First-principles data

## Hf₃SiC (No. 63)
HSE12s results
density of states within about 0.2 eV of the Fermi level: 0.411 states/eV per atom